formula & space group & theory & result \\
\hline
Li3Rh2Zn & Fddd, no. 70 & r²SCAN & reflectivity for light of wavelength 450 nm 58 %; reflectivity for light of wavelength 550 nm 58 %; reflectivity for light of wavelength 633 nm 56 %; reflectivity for light of wavelength 650 nm 55 % \\
InIr2Y6 & Immm, no. 71 & r²SCAN & bare plasma frequency ω_pl 1.62 eV; Fermi-surface rms average of v_F 1.94 ×10⁵ m/s; electrical resistivity times electron MFP 40.1 ×10⁻¹⁶ Ω m²; plasma frequency along the direction where it is lowest 1.51 eV; ħω_p (max) 1.78 eV; ρλ along the most favorable axis 32.8 ×10⁻¹⁶ Ω m² \\
Cu2Ga4Mg & C2/m, no. 12 & r²SCAN & CIE L* 90; a* -1; color parameter b* 0.00; chroma C* 1 \\
AgFePt4 & P4/mmm, no. 123 & r²SCAN & density of states at the Fermi level with spin-orbit coupling 0.67 per eV per atom \\
BeCrDy3S7 & P6_3, no. 173 & r²SCAN & closest Be–S contact distance 2.11 angstrom; closest Cr–S contact distance 2.39 angstrom; closest Dy–S contact distance 2.66 angstrom \\
Li5O5Os & C2/m, no. 12 & r²SCAN & conduction-band density-of-states effective mass 7.4 m0; effective conduction band density of states (300 K) 5e+20 per cm³; energy separation to the next conduction band of the same spin 0.01 eV; effective mass (holes) 6.0 m0; density-of-states mass m_d* for holes 6.2 m0; effective density of states in the valence band at 300 K 3.9e+20 per cm³ \\
BaSe3Si & C2/m, no. 12 & r2SCAN+rVV10 & energy separation between the two highest valence bands 0.05 eV \\
MoO3Ra & P4/mmm, no. 123 & r2SCAN+U & unsigned on-site spin magnetic moment (Mo, w/ SOC) 1.10 μ_B \\